a-GaZnO (Ga:Zn = 2:1), Ga atom (neighbours O at 1.92, 1.92, 1.94 and 2.04 Å; H at 1.67 Å; nearest metal Ga at 2.72 Å; 1.67 Å from the defect) at an O vacancy holding one H (charge 0; as H on metal; the missing O was bonded to 2 Ga and 2 Zn; nearest metals Ga at 1.8 Å, Ga at 2.0 Å, Zn at 2.1 Å, Zn at 2.7 Å and Zn at 2.8 Å) by r²SCAN (remark: not checked against measurements; a learned potential made the glass; this method's Ga and In couplings were 30 to 70% too small in two measured radicals; the isotropic part lacks core polarization; this form is never the stable one in HSE06) → isotropic hyperfine parameter for ⁶⁹Ga -92.0 MHz, gallium-69 principal hyperfine value of least magnitude -73.0 MHz, principal ⁶⁹Ga hyperfine coupling constant of intermediate magnitude -100 MHz, ⁶⁹Ga HFC tensor principal value of greatest magnitude -104 MHz
baddeleyite (ZrO2), lanthanum-on-zirconium substitution, net magnetization 1 μB (q = 0), 0 μB (q = -1) by r²SCAN (remark: the same atoms are lower as another defect; from an extrapolated curve; such barriers missed their lab check, and real ones can be far lower) → Marcus electron-capture barrier, q = 0 2.36 eV
alpha-Al2O3, defect pair of a silicon-on-aluminum substitution and hydrogen in an interstitial position, overall spin moment 1 μB when the defect charge is -1, 0 μB when it is -2, metastable arrangement when it is -1 by DD-r2SCAN (remark: it has rearranged away from the named sites; such values missed their lab check) → vertical luminescence energy for conduction-band electron capture, initial defect charge -1 0.13 eV, optical ionization energy (vertical) for electron detrapping from charge -2 4.73 eV, photon energy of vertical emission on hole capture at charge -2, if radiative 5.42 eV, vertical photoionization energy for hole emission from charge state -1 10.02 eV
hexagonal La2O3 [P-3m1], defect pair of a hafnium-on-lanthanum substitution and an oxygen self-interstitial, charge-state-specific ground-state geometry by DD-r2SCAN (remark: not checked against measurements) → ε(1-/1+) − E_v 2.28 eV, pressure coefficient of the energy separation from the VBM up to the (+1/-1) level 13 meV/GPa, pressure coefficient of E_C − ε(+1/-1) -10 meV/GPa
the reaction TiBr4* + Al* → TiBr3* + AlBr* on Al-terminated Al3Ti(110) precovered with 17.1 Al per nm², 1.4 nm² cell by harmonic transition-state theory on r2SCAN+rVV10//rev-vdW-DF2 (remark: the same calculation in rev-vdW-DF2 missed its lab check on clean surfaces' barriers; the surface itself rearranges; the layer rearranges into a higher form than its reference, and a lower one may exist; the path may rise further; only an estimate, as no saddle converged; may be too fast, as any rise to the separated fragments isn't counted) → base-10 logarithm of the per-site forward rate constant in s⁻¹ at 200 °C and unit coverages 11.8, base-10 logarithm of the per-site forward rate constant in s⁻¹ at 300 °C and unit coverages 11.9, base-10 logarithm of the per-site forward rate constant in s⁻¹ at 400 °C and unit coverages 12.0
C [Fd-3m], defect pair of a substitutional magnesium atom and a substitutional silicon atom, charge state -1, total spin 1/2, point group approx. Cs by HSE06 → net unpaired spin on all carbon atoms combined 0.96 electrons, net unpaired spin on all magnesium atoms combined 0.03 electrons, net unpaired spin on all silicon atoms combined 0.02 electrons
homogeneous gas reaction in which MoOCl3 and Zn(C2H5)2 swap ligands to yield MoO(C2H5)Cl2 and Zn(C2H5)Cl by ωB97X-D3(BJ) → S(TS) − S(separated reactants) at 298 K and 1 bar on the doublet spin surface -193.9 J/(mol K), ZPVE term in the enthalpy barrier for the doublet channel with respect to infinitely separated reactants 3.0 kJ/mol
reaction Ru(EtCp)2* + O* → Ru(EtCp)* + cyclo[C(CH2CH3)(O)CHCHCHCH]* on Ru(10-15) precovered with 5.9 O per nm², periodic surface cell of 1.69 square nanometres by RPBE//rev-vdW-DF2 (remark: the layer rearranges into a higher form than its reference, and a lower one may exist; the search may have missed a lower arrangement of the layer; only an estimate, as no saddle converged; the clean surface's cell may differ in width; the clean surface's value is doubtful) → ΔΔE_TS (covered − clean, each vs. gas phase) 1.95 eV
adsorbed Zr monomer on ML 1T-ZrS2 by r2SCAN+rVV10 (remark: this method missed its lab check on barriers; may depend on the cell and k-mesh; assumes that the spin changes freely along the path) → surface migration energy by the hopping mechanism, easiest direction 1.036 eV
Mo [Im-3m], B_i-F_Mo defect pair (F off-center), 108-site supercell, B–F distance 1.47 Å, no shared host neighbors, B coordinated by 5 Mo and F by 5 Mo by r²SCAN → excess relaxation volume of the pair over the two separated defects combined -7.2 Å^3, maximum host-atom displacement 0.10 Å, net Bader charge of boron -0.11 e, shortest boron-molybdenum distance 2.33 Å, net Bader charge of fluorine -0.95 e, shortest fluorine-molybdenum distance 2.48 Å
a-InGaZnO (In:Ga:Zn = 1:4:1), Zn atom (bonded to 5 O at 1.91 to 2.50 Å), pristine structure from quench run 7 by r²SCAN (remark: such values missed their lab check; a learned potential made the glass) → ⁶⁷Zn quadrupole coupling C_Q (eQV_zz/h) -29.1 MHz, EFG asymmetry parameter η 0.83
the reaction Si3H8* + F* → SiH3SiH2SiH2* + HF* on Si-terminated tetragonal MoSi2(112) precovered with 14.5 F per nm², 1.24 nm² cell by rev-vdW-DF2 (remark: the layer has a lower arrangement that the search missed; the barrier may be far too high, as the path may not begin at the reactant's lowest pose; the surface itself rearranges; the layer rearranges into a higher form than its reference, and a lower one may exist; may include a further rebuilding of the surface) → r(Si···H) of the scissile bond in the transition structure 2.00 Å, hydrogen-fluorine distance in the activated complex (bond being formed) 1.14 Å, ν‡ (magnitude of the imaginary frequency, fixed slab) 555 1/cm, net Bader charge of the adsorbate at the transition state -0.03 e, ZPE correction to E_a,fwd -0.07 eV
Hf(HCl)Cp(NH)Cl2 adsorbed on Hf/N-terminated HfN(100) by rev-vdW-DF2 (remark: an adsorbate's ring lies on the surface, and has nearly left its metal; some starts fell apart, so it may be short-lived) → total net Bader charge summed over the adsorbate atoms -1.65 e, change in work function due to adsorption of one adsorbate per 1.54 nm² 0.19 eV, highest harmonic wavenumber of the adsorbate 3414 1/cm
ordered Hf0.5Zr0.5O2 [Pc], defect pair of a tungsten-on-hafnium substitution and an yttrium-on-hafnium substitution, polar orthorhombic phase, Hf and Zr in alternate (001) planes, charge -1, spin 1, about C1 symmetry, nucleus: O with 1 W at 2.10 Å, 2 Zr at 2.17 to 2.25 Å and 1 Hf at 2.23 Å, 2.1 Å from the atom with the most spin by HSE06 → isotropic part of the ¹⁷O hyperfine tensor 1.35 MHz, ¹⁷O anisotropic HFCC A_aniso (A∥ = A_iso + 2A_aniso) 1.97 MHz, ¹⁷O quadrupolar coupling constant C_Q 1.55 MHz, EFG asymmetry parameter η 0.85, atomic spin population (Voronoi partitioning) 0.060 electrons, atomic p spin population ρ_p (PAW sphere) 0.013 electrons
α-cristobalite SiO2(101) with 4.9 Q3 silanols (single Si-OH) per nm², reaction O-H* + Mn(iPr-amd)2 → O-Mn(iPr-amd)* + HiPr-amd (first ligand exchange; iPr-amd = N,N'-diisopropylacetamidinato), 1.63 nm² simulation cell by HSE06-D3(BJ)//r2SCAN+rVV10 (remark: not checked against measurements; a second program differs on some of this step's energies) → ΔE_rxn from the separated reactants to the separated products -0.87 eV, energy of reaction from isolated reactants to adsorbed products, before any product desorbs -1.77 eV, product desorption energy 0.90 eV
hexagonal GaN, defect pair of a beryllium-on-gallium substitution and a zinc-on-gallium substitution, charge-state-specific ground-state geometry by HSE06 (remark: not checked against measurements) → Ω_rel for q = -1 with E_F at the valence-band maximum -4.3 Å^3, relaxation volume ΔV_rel of the -1 charge state, Fermi energy at the conduction band edge -10.4 Å^3, dE_f/dε_∥ ((001) biaxial strain, tension positive, charge state -1, E_F = E_VBM) 119 meV/%, dE_f/dε for uniaxial stress ∥ [100] (ε > 0 in tension, q = -1, E_F = E_VBM, min. over orientations) 22 meV/%, maximum strain derivative of the defect formation energy over orientations, uniaxial tension along [100], charge state -1, Fermi level at the VBM 50 meV/%
monoclinic HfO2 [P21/c], Cd on Hf's site, charge -1, spin 1/2, about C1 symmetry, nucleus: O with 3 Hf at 2.13 to 2.20 Å and 1 Cd at 2.35 Å, 2.67 Å from the atom with the most spin by HSE06 (remark: this charge is never the stable one) → isotropic part of the ¹⁷O hyperfine tensor -4.53 MHz, ¹⁷O anisotropic HFCC A_aniso (A∥ = A_iso + 2A_aniso) -5.42 MHz, ¹⁷O quadrupolar coupling constant C_Q -0.75 MHz, EFG asymmetry parameter η 0.67, atomic spin population (Voronoi partitioning) 0.029 electrons, N_s↑ − N_s↓ in the atom's PAW sphere 0.001 electrons
amorphous In-Ga-Zn oxide (In:Ga:Zn = 2:1:3), Zn atom (bonded to 5 O; to 4 O without the defect; 2.22 Å from the defect) at interstitial H (charge -1; as a hydroxyl; nearest metals Zn at 2.2 Å, In at 2.4 Å, In at 2.6 Å, Zn at 2.7 Å and Zn at 2.8 Å) by r²SCAN (remark: such values missed their lab check; a learned potential made the glass; it may ionize in a larger cell; metals trap two of the electrons, and in HSE06 such forms are almost never as stable as charge +1) → ⁶⁷Zn quadrupole coupling C_Q (eQV_zz/h) -15.9 MHz, EFG asymmetry parameter η 0.66
Al adatom on Rh(111) precovered with 11.4 Al atoms per nm², periodic surface cell of 1.57 square nanometres by r2SCAN+rVV10//rev-vdW-DF2 (remark: the same calculation in rev-vdW-DF2 missed its lab check on clean surfaces; the surface itself rearranges; the layer has a lower arrangement that the search missed; the search may have missed a lower arrangement of the layer; the slab's lower magnetic state isn't used) → E_f vs. bulk Al -1.10 eV
Ti2AlN [P63/mmc], diffusion of interstitial fluorine by r2SCAN+rVV10 on rescaled r2SCAN geometries (remark: not checked against measurements) → migration barrier for 3D diffusion without ZPE correction 5.37 eV, 3D diffusion barrier with r2SCAN zero-point correction 5.39 eV
gas-phase reaction AlMeCl2(AsH3) → AlMeCl2 + AsH3 by a collision-limit estimate on ωB97M(2)//PBE0-D3(BJ) (remark: not checked against measurements) → log10 of an upper bound on the high-pressure rate constant in s⁻¹ at 200 °C 12.4
clean GaAs(001)-c(4×4)β, strained by +3.0% in its plane, neutral Sb atom on As's site, 1.35 nm² simulation cell by r2SCAN+rVV10 (remark: this method missed its lab check) → segregation energy to the first (surface) atomic layer, referenced to the eighth layer (negative if favorable) -0.72 eV, segregation energy from the eighth atomic layer to the second atomic layer (a fourfold site next to two anions) (negative if favourable) -0.34 eV, segregation energy from the eighth atomic layer to the second atomic layer (a threefold site next to one anion) (negative if favourable) -0.43 eV, segregation energy from layer 8 to layer 4, negative if favorable -0.20 eV, segregation energy E(L6) − E(L8) 0.03 eV
an adlayer of atomic Ni on Ni/Si-terminated NiSi(010) (axes b < a < c), 1.16 nm² cell by RPBE//rev-vdW-DF2 (remark: not checked against measurements; the surface itself rearranges; at best metastable in rev-vdW-DF2; lies above a mixture of thinner and denser layers in rev-vdW-DF2) → adlayer formation energy per adsorbate at 10.4/nm², with bulk Ni as the reference state -0.18 eV
(110)-oriented silicon in which every top surface atom carries one H atom, etch step (*Si)Si(OH)3 + HF(g) → *SiH + SiF(OH)3(g) (HF breaking the last Si-Si back bond; once the site has reacted with 2 H2O), lateral cell size: 1.25 nm² by HSE06-D3(BJ)//r2SCAN+rVV10 (remark: its k-points omit Γ, so the gap may be too wide) → computed E_gap (thin slab, incl. surface states, before reaction) 2.50 eV, vacuum-aligned HOMO level of the starting slab -5.47 eV, LUMO level of the slab before the etch step (E_vac = 0) -2.96 eV, computed transition-state bandgap of the thin slab with surface states 2.18 eV